Computed values

With DFT-LDA, we obtain for the Se_S[0] defect in orthorhombic Zn4SSeTe2 (Pmm2) (simulation box of 32 atoms) a calculated largest E_g near the Fermi energy of 0.941 eV and a calculated E_LUMO − E_HOMO of 0.941 eV.
Calculations on the (10-10) surface of Ba2MgF6 (P-3m1) (19.9 Å film) with vdW-DF2 (remark: doubtful: the result may have an error that comes from the set-up or the analysis) yield a CBM depth below vacuum of 1.5 eV.
Calculations on the cubic ScAuAgGa (110) surface (F-43m) (6.9 Å thick film) with DFT-LDA (remark: doubtful: it includes the strain energy of another functional's geometry) yield a surface formation energy of 1.3 J/m2.
Calculations on the V_As[0] defect (site 4 of 6) in rhombohedral In4Al3PAs6 (R3m) (42 atoms per supercell, pure elements as reference) with MACE-MPA-0 (machine-learned potential) yield a formation enthalpy of 1.6 eV.
Calculations on the V_Al[0] defect (next to 4 Sb) in monoclinic GaAl4PSb4 (Cm) (30 atoms per supercell, pure elements as reference) with DFT (r2SCAN) yield a formation enthalpy of 3.0 eV.
Calculations on the In_Sn defect (site 1 of 3) in orthorhombic AuSn4Sb3 (Pmn2_1) (1 of 16 replaced) with DFT (PBEsol) yield a ΔE_sub of 0.0 eV.
Calculations on the Se_Cl defect in monoclinic NaO2Cl (C2/c) (1 of 6 replaced) with DFT (r2SCAN) (remark: doubtful) yield a calculated largest E_g near the Fermi energy of 1.358 eV.
With DFT (PBEsol), we obtain for Sc4Ag2ZnCd (C2/m) a volume per atom of 19 Å³/atom.